the gas-phase ion-pair formation e⁻ + CF3CH=CHCF3 → CF3CHCCF3⁺ + H⁻ + e⁻ (parent molecule: (E)-1,1,1,4,4,4-hexafluoro-2-butene) was studied in B2GP-PLYP-D3(BJ)//ωB97X-D3(BJ) (remark: not checked against measurements), where its reaction threshold energy from thermochemistry at 0 K equals 14.17 eV.

Within B2GP-PLYP-D3(BJ)//ωB97X-D3(BJ), the gas-phase ion-pair formation e⁻ + PH2(NHMe) → PH(NHMe)⁺ + H⁻ + e⁻ (remark: not checked against measurements) is found to have a reaction threshold energy from thermochemistry at 0 K of 9.53 eV.

Within CCSD(T)//ωB97X-D3(BJ), the gas-phase electron-impact dissociative ionization e + ZnF2 → ZnF⁺ + F + 2e (remark: not checked against measurements) is found to have a reaction threshold energy from thermochemistry at 0 K of 14.59 eV.

Within B2GP-PLYP-D3(BJ)//ωB97X-D3(BJ), the gas-phase ion-pair formation e⁻ + HfCpH2 → HfH2⁺ + Cp⁻ + e⁻ (remark: not checked against measurements) is found to have a reaction threshold energy from thermochemistry at 0 K of 10.10 eV.

the gas-phase electron-impact dissociative ionization e + WClBr4 → WClBr3⁺ + Br + 2e was studied in ωB97M-V//ωB97X-D3(BJ) (remark: not checked against measurements), where its reaction threshold energy from thermochemistry at 0 K equals 9.89 eV.

Within ωB97M-V//ωB97X-D3(BJ), the gas-phase electron-impact dissociative ionization e + CClBrI2 → CBrI2⁺ + Cl + 2e is found to have a reaction threshold energy from thermochemistry at 0 K of 10.48 eV.

the SiHBrI⁻ + Cl dissociation channel of electron attachment to an isolated SiHClBrI molecule was studied in r2SCAN-D4//ωB97X-D3(BJ) (remark: not checked against measurements), where its reaction threshold energy from thermochemistry at 0 K equals 1.93 eV.

Within ωB97M-V//ωB97X-D3(BJ), the gas-phase dissociative electron attachment e⁻ + SiH2(NMe2)2 → SiH(NMe2)2 + H⁻ (remark: not checked against measurements) is found to have a reaction threshold energy from thermochemistry at 0 K of 3.19 eV.

the gas-phase dissociative electron attachment e⁻ + C2H3F → CHF=CH + H⁻ (parent molecule: fluoroethylene) was studied in ωB97M-V//ωB97X-D3(BJ) (remark: not checked against measurements), where its reaction threshold energy from thermochemistry at 0 K equals 4.15 eV.

Within ωB97M-V//ωB97X-D3(BJ), SH⁻ formation via the gas-phase ion-pair process Sc(SH) + e → SH⁻ + Sc⁺ + e (remark: not checked against measurements; a ground state's spin is unsure; spin-contaminated) is found to have a reaction threshold energy from thermochemistry at 0 K of 7.41 eV.

the gas-phase dissociative electron attachment e⁻ + c-C4H3F5 → C4H2F5 (SMILES FC1[CH]C(F)(F)C1(F)F) + H⁻ (parent molecule: 1,1,2,2,3-pentafluorocyclobutane) was studied in ωB97M-V//ωB97X-D3(BJ) (remark: not checked against measurements), where its reaction threshold energy from thermochemistry at 0 K equals 3.63 eV.

Within r2SCAN-D4//ωB97X-D3(BJ), the gas-phase ion-pair formation e⁻ + AlMeI → AlI⁺ + CH3⁻ + e⁻ (remark: not checked against measurements) is found to have a reaction threshold energy from thermochemistry at 0 K of 10.28 eV.

the gas-phase dissociative ionization e⁻ + AlMe(PH3) → Al(PH3) + CH3⁺ + 2 e⁻ was studied in CCSD(T)//ωB97X-D3(BJ) (remark: not checked against measurements), where its reaction threshold energy from thermochemistry at 0 K equals 12.67 eV.

the gas-phase dissociative ionization e⁻ + WCp(CO)2(NO) → WCp(CO)2⁺ + NO + 2 e⁻ was studied in r2SCAN-D4//ωB97X-D3(BJ) (remark: not checked against measurements; a ground state's spin is unsure), where its reaction threshold energy from thermochemistry at 0 K equals 11.47 eV.

the gas-phase ion-pair formation e⁻ + SiH2(py) → SiH2⁻ + pyridine⁺ + e⁻ (py: pyridine) was studied in r2SCAN-D4//ωB97X-D3(BJ) (remark: not checked against measurements), where its reaction threshold energy from thermochemistry at 0 K equals 8.98 eV.

Within CCSD(T)//ωB97X-D3(BJ), the BeBr⁻ + Br dissociation channel of electron attachment to an isolated BeBr2 molecule (remark: not checked against measurements) is found to have a reaction threshold energy from thermochemistry at 0 K of 3.50 eV.

Within ωB97M-V//ωB97X-D3(BJ), the gas-phase dissociative electron attachment e⁻ + SnMeBr2 → SnBr2⁻ + CH3 (remark: not checked against measurements) is found to have a reaction threshold energy from thermochemistry at 0 K of -0.70 eV.

Within CCSD(T)//ωB97X-D3(BJ), the gas-phase dissociative ionization e⁻ + AlMe(iBu) → AlMe⁺ + iBu + 2 e⁻ (remark: not checked against measurements) is found to have a reaction threshold energy from thermochemistry at 0 K of 9.52 eV.

the gas-phase dissociative electron attachment e⁻ + SnH3(iPr) → SnH3⁻ + iPr was studied in PBE0-D3(BJ)//ωB97X-D3(BJ) (remark: not checked against measurements), where its reaction threshold energy from thermochemistry at 0 K equals 0.61 eV.

Within PBE0-D3(BJ)//ωB97X-D3(BJ), the gas-phase dissociative electron attachment e⁻ + RhMe(CO)4 → RhMe(CO)3⁻ + CO (remark: not checked against measurements) is found to have a reaction threshold energy from thermochemistry at 0 K of -0.45 eV.

dissociative electron attachment to gas-phase MgBr(OH) producing MgBr⁻ and OH was studied in B2GP-PLYP-D3(BJ)//ωB97X-D3(BJ) (remark: not checked against measurements), where its reaction threshold energy from thermochemistry at 0 K equals 3.01 eV.

the neutral Cl loss channel in DEA to gaseous SiCl3(NH3) leaving SiCl2(NH3)⁻ as a loosely bound complex was studied in r2SCAN-D4//ωB97X-D3(BJ) (remark: not checked against measurements), where its reaction threshold energy from thermochemistry at 0 K equals 1.88 eV.

Within B2GP-PLYP-D3(BJ)//ωB97X-D3(BJ), the gas-phase dissociative ionization e⁻ + GeMe3(NHMe) → GeMe2(NHMe)⁺ + CH3 + 2 e⁻ (remark: not checked against measurements) is found to have a reaction threshold energy from thermochemistry at 0 K of 8.98 eV.

the gas-phase dissociative electron attachment e⁻ + B(CH2Ph)Cl2 → B(CH2Ph)Cl⁻ + Cl was studied in PBE0-D3(BJ)//ωB97X-D3(BJ) (remark: not checked against measurements), where its reaction threshold energy from thermochemistry at 0 K equals 4.49 eV.

the gas-phase electron-impact dissociative ionization e + GeClBr2 → GeBr2⁺ + Cl + 2e was studied in r2SCAN-D4//ωB97X-D3(BJ) (remark: not checked against measurements), where its reaction threshold energy from thermochemistry at 0 K equals 11.72 eV.

Within r2SCAN-D4//ωB97X-D3(BJ), the polar dissociation of an isolated W(CO)2(NH3) molecule to W(CO)(NH3)⁻ and CO⁺ by electron impact (remark: not checked against measurements) is found to have a reaction threshold energy from thermochemistry at 0 K of 15.78 eV.

the gas-phase ion-pair formation e⁻ + Si(vinyl)F2 → Si(vinyl)F⁺ + F⁻ + e⁻ was studied in PBE0-D3(BJ)//ωB97X-D3(BJ) (remark: not checked against measurements), where its reaction threshold energy from thermochemistry at 0 K equals 10.40 eV.

Within r2SCAN-D4//ωB97X-D3(BJ), the gas-phase ion-pair formation e⁻ + GeMe(OH)3 → Ge(OH)3⁻ + CH3⁺ + e⁻ (remark: not checked against measurements) is found to have a reaction threshold energy from thermochemistry at 0 K of 10.97 eV.

Within r2SCAN-D4//ωB97X-D3(BJ), the gas-phase dissociative electron attachment e⁻ + SnCl3(OEt) → SnCl2(OEt) + Cl⁻ (remark: not checked against measurements) is found to have a reaction threshold energy from thermochemistry at 0 K of -0.09 eV.

the gas-phase dissociative ionization e⁻ + Mo(SiH3)F5 → Mo(SiH3)F4⁺ (rearranged) + F + 2 e⁻ was studied in B2GP-PLYP-D3(BJ)//ωB97X-D3(BJ) (remark: not checked against measurements), where its reaction threshold energy from thermochemistry at 0 K equals 10.96 eV.

Within CCSD(T)//ωB97X-D3(BJ), the gas-phase dissociative electron attachment e⁻ + Al(dmae) → Al⁻ + dmae (dmae: 2-dimethylaminoethoxo) (remark: not checked against measurements) is found to have a reaction threshold energy from thermochemistry at 0 K of 4.96 eV.

Within PBE0-D3(BJ)//ωB97X-D3(BJ), the gas-phase dissociative electron attachment e⁻ + Zr(OtBu)2 → Zr(OtBu) + OtBu⁻ (remark: not checked against measurements) is found to have a reaction threshold energy from thermochemistry at 0 K of 3.37 eV.